Calculations on solute Be atoms in titanium disilicide (space group Fddd) (chemical potentials bounded by the elemental phases or spontaneous vacancy formation, competing compounds not considered) with optB86b-vdW on r2SCAN geometries (remark: the same calculation in r2SCAN missed its lab check) yield an equilibrium activation energy of diffusion by Si vacancies, from its most stable site (Ti-rich) of 2.36 eV and an equilibrium activation energy of diffusion by Si vacancies, from its most stable site (Si-rich) of 3.41 eV.

With RPBE on r2SCAN geometries, we obtain for solute Be atoms in nickel monosilicide (space group Pnma) (chemical potentials bounded by the elemental phases or spontaneous vacancy formation, competing compounds not considered) (remark: the same calculation in r2SCAN missed its lab check) an equilibrium activation energy of diffusion by Si vacancies, from its most stable site (Ni-rich) of 1.53 eV and an equilibrium activation energy of diffusion by Si vacancies, from its most stable site (Si-rich) of 2.46 eV.

Calculations on solute Mg atoms in zirconium disilicide (space group Cmcm) (chemical potentials bounded by the elemental phases or spontaneous vacancy formation, competing compounds not considered) with PBEsol on r2SCAN geometries (remark: the same calculation in r2SCAN missed its lab check) yield an equilibrium activation energy of diffusion by Si vacancies, from its most stable site (Zr-rich) of 1.24 eV and an equilibrium activation energy of diffusion by Si vacancies, from its most stable site (Si-rich) of 2.51 eV.